crystal & system & functional & remark & ΔG‡(25 °C, largest rise from reactants or any earlier minimum) [kJ/mol] & log10 k (Eyring, per bond, k in s⁻¹, 25 °C, 1 M etchant) \\
\hline
aqueous Si-O scission with OH⁻ as the etching species (Si(OH)$_{2}$F-OSiH$_{3}$ cluster for SiO$_{2}$) & 1 M etchant, 3 more waters treated explicitly, associative channel & LC-ωPBE-D3(BJ)/SMD//B3LYP-D4 & this method missed its lab check & 55.2 & 3.1 \\